DFT results

* c-BN, vanadium on the B site, charge 0, spin 1, about Td symmetry, nucleus: V with 4 N at 1.83 Å, part of the defect and with the most spin: DD-PBE0 on HSE06 geometries (remark: transition-metal guests' couplings missed their lab check; the orbital term is left out, and may be large) b(⁵¹V) (A∥ = a + 2b) 0.00 MHz